Calculated properties

Task: estimate the Boltzmann equation in r²SCAN+rVV10 result for MgAl2SiN4 (Pnma).
Answer: share of the lattice thermal conductivity that is tunnelling between modes at 300 K by the Boltzmann equation in r2SCAN 1.49 %, ratio of the best direction's lattice thermal conductivity to the worst's at 300 K by the Boltzmann equation in r2SCAN 1.22, lattice thermal conductivity in r2SCAN with dispersion forces at 300 K in the worst direction 43.9 W/(m K), mean width of the phonons, as a share of their frequency, at 300 K by the Boltzmann equation in r2SCAN 0.57 % and mean lattice thermal conductivity at 300 K by the Boltzmann equation in r2SCAN 49.18 W/(m K)